Calculated properties

According to DFT-r2SCAN, substitutional Hg on the Cd site in cubic ordered Mg0.75Cd0.25S (space group P-43m) (1 in 8) has a substitution energy of 1.21 eV.
At the OFR2 level, substitutional Zr on the W site (site 3 of 3) in trigonal C3N4Nb4W3 (space group P3m1) (16.7% Zr) shows a density of states within about 0.4 eV of the Fermi level of 0.257 states/eV per atom.